First-principles data

[DFT-LDA] NbWTe4, ultrathin sheet, +3% uniaxial strain along a shortest lattice vector: work function = 5.25 eV
[BLYP] Sn4Se3STe4, sheet, -1% biaxial strain in its plane (remark: doubtful): work function = 5.12 eV
[r2SCAN+SOC] iridium(IV) oxide, ultrathin sheet, +1% biaxial strain in its plane: work function = 6.60 eV
[PW91] ZrSnSe4, ultrathin sheet, +2% biaxial strain in its plane: work function = 6.21 eV
[HSE06 hybrid DFT] SnSeTe, sheet (remark: doubtful: this k-mesh is coarse for a metal): work function = 5.34 eV
[DFT (PBE)] tungsten(IV) telluride, ultrathin sheet: work function = 4.41 eV
[DFT (PBE)] Nb3S5Te, sheet (remark: doubtful): work function = 5.52 eV
[revPBE] VOBr, sheet, +2% biaxial strain in its plane: work function = 5.15 eV